Simulation summary

Calculations on hexagonal molybdenum ditelluride (+1.5% shear deformation between [1-100] and [0001]) with r2SCAN+rVV10 yield a lowest optical phonon at the zone centre (negative if imaginary) of 23.08 cm⁻¹.
Calculations on ordered PbS0.8Te0.2 (P3m1) with MACE-MPA-0 (machine-learned potential) yield a lowest optical phonon at the zone centre (negative if imaginary) of 11.04 cm⁻¹.